DFT results

Li2Ta2SeTe3 (P3m1); LDA; me* 0.41 m_e
InGa3Al2N6 (C222); r²SCAN; me* 0.21 m_e